Compound, Symmetry, Theory, Result
La2Al3Si4, Cmce, r2SCAN meta-GGA, ρλ figure of merit along the worst transport axis 48.4 ×10⁻¹⁶ Ω m²
SrPdCuGa, R3m, r2SCAN meta-GGA, ρλ figure of merit along the worst transport axis 37.5 ×10⁻¹⁶ Ω m²
Ir5Pt, Cmmm, r2SCAN meta-GGA, ρλ figure of merit along the worst transport axis 5.71 ×10⁻¹⁶ Ω m²
Sr2CaPt7Si2, R-3m, r2SCAN meta-GGA, ρλ figure of merit along the worst transport axis 26.4 ×10⁻¹⁶ Ω m²
Y2Zn2Te, R-3m, r2SCAN meta-GGA, ρλ figure of merit along the worst transport axis 29.1 ×10⁻¹⁶ Ω m²
MgZr3P4, P2/c, r2SCAN meta-GGA, ρλ figure of merit along the worst transport axis 23.4 ×10⁻¹⁶ Ω m²
NpCo2B6, Immm, r2SCAN meta-GGA, ρλ figure of merit along the worst transport axis 74.1 ×10⁻¹⁶ Ω m²
FeCo2Pt, I4/mmm, r2SCAN meta-GGA, ρλ figure of merit along the worst transport axis 8.95 ×10⁻¹⁶ Ω m²; current spin polarization 50 %
ScRh2PdB, P4/mmm, r2SCAN meta-GGA, ρλ figure of merit along the worst transport axis 268 ×10⁻¹⁶ Ω m²
VCoB2, Pnma, r2SCAN meta-GGA, ρλ figure of merit along the worst transport axis 27.0 ×10⁻¹⁶ Ω m²
MgCu2Ga4, C2/m, r2SCAN meta-GGA, ρλ figure of merit along the worst transport axis 13.7 ×10⁻¹⁶ Ω m²
Pd4Si, Cmmm, r2SCAN meta-GGA, ρλ figure of merit along the worst transport axis 16.7 ×10⁻¹⁶ Ω m²
La6Rh2In, C2/m, r2SCAN meta-GGA, ρλ figure of merit along the worst transport axis 25.3 ×10⁻¹⁶ Ω m²
CaCo2PtSi2, Imma, r2SCAN meta-GGA, ρλ figure of merit along the worst transport axis 51.3 ×10⁻¹⁶ Ω m²
YHf2Rh2, I4/mmm, r2SCAN meta-GGA, ρλ figure of merit along the worst transport axis 17.0 ×10⁻¹⁶ Ω m²
ScZrFeSi2, C2/m, r2SCAN meta-GGA, ρλ figure of merit along the worst transport axis 48.2 ×10⁻¹⁶ Ω m²
BaPdScSe3, P21/m, r2SCAN+rVV10, ρλ figure of merit along the worst transport axis 125 ×10⁻¹⁶ Ω m²
Y3Ni4Ga4, Immm, r2SCAN meta-GGA, ρλ figure of merit along the worst transport axis 30.1 ×10⁻¹⁶ Ω m²; current spin polarization 14 %
Ti5Bi2As2, Cmce, r2SCAN meta-GGA, ρλ figure of merit along the worst transport axis 39.9 ×10⁻¹⁶ Ω m²
Ba2Pd4ZnIn3, P-4m2, r2SCAN meta-GGA, ρλ figure of merit along the worst transport axis 28.1 ×10⁻¹⁶ Ω m²
TaNb2Sn, P42/mmc, r2SCAN meta-GGA, ρλ figure of merit along the worst transport axis 12.9 ×10⁻¹⁶ Ω m²
Mg3ZrRh3, Cmmm, r2SCAN meta-GGA, ρλ figure of merit along the worst transport axis 24.5 ×10⁻¹⁶ Ω m²
CoAl6Si2, P-62m, r2SCAN meta-GGA, ρλ figure of merit along the worst transport axis 28.4 ×10⁻¹⁶ Ω m²
Pd6CuAl, P4/mmm, r2SCAN meta-GGA, ρλ figure of merit along the worst transport axis 7.93 ×10⁻¹⁶ Ω m²